Simulation summary

compound & space group & system & theory & remark & result \\
\hline
SrZrO3 & C2/c & (110) surface, 11.1 Å film & optB86b-vdW & - & ionization potential 4.90 eV \\
HfZr$_{4}$Se$_{10}$ & C2/m, No. 12 & two-dimensional (2D) nanosheet, 2 monolayers & r2SCAN+D3(BJ) & doubtful & mean electron effective mass 0.42 electron masses \\